Task: estimate the PBEsol result for B-site Ga (Ga_B) (4-fold site) in monoclinic VB3 [C2/m, monoclinic] (1 in every 18 substituted).
Answer: near-Fermi-level density of states (DOS, window half-width ≈ 0.4 eV) 0.206 states/eV per atom

Task: estimate the TM result for Sn-site Sb (Sb_Sn) in A15 SnV3 (1 in every 8 substituted).
Answer: near-Fermi-level density of states (DOS, window half-width ≈ 0.4 eV) 1.286 states/eV per atom

Task: estimate the WC result for monoclinic Nb8Ta3 [C2/m, monoclinic].
Answer: near-Fermi-level density of states (DOS, window half-width ≈ 0.4 eV) 1.411 states/eV per atom

Task: estimate the LDA result for PdAl [P213].
Answer: near-Fermi-level density of states (DOS, window half-width ≈ 0.4 eV) 0.274 states/eV per atom

Q: What does TM give for Cu-site Pt (Pt_Cu) in monoclinic In2Cu2Sb [C2/m, monoclinic] (1 in every 12 substituted)?
A: The near-Fermi-level density of states (DOS, window half-width ≈ 0.4 eV) is 0.410 states/eV per atom.

Task: estimate the HISS result for trigonal Pt2Ta2Se5Te3 [P3m1, trigonal].
Answer: near-Fermi-level density of states (DOS, window half-width ≈ 0.4 eV) 0.306 states/eV per atom

Task: estimate the PBEsol result for VPd2Zn [P4/mmm].
Answer: near-Fermi-level density of states (DOS, window half-width ≈ 0.4 eV) 0.666 states/eV per atom

Q: What does MS-PBEl give for neutral interstitial Se (Se_i) in orthorhombic MoTiW2Se8 [Pmm2, orthorhombic] (24-atom host supercell) (remark: doubtful: the cells may differ in a second way, such as a distortion that only some of them made, so their differences needn't come from the stated change)?
A: The near-Fermi-level density of states (DOS, window half-width ≈ 0.4 eV) is 0.341 states/eV per atom.